{"compound": "Sb₂SSeTe", "space_group": "#8", "system": "two-dimensional crystal, 1 layer", "method": "SCAN+rVV10", "remark": "doubtful", "ionization energy [eV]": 5.59}
{"compound": "Mg₃Au₂Zn₂(100)", "space_group": "#65", "system": "10.1 Å film", "method": "PBEsol", "remark": "doubtful", "D(E) averaged from about 0.2 eV below to about 0.2 eV above EF [states/eV per atom]": 0.333}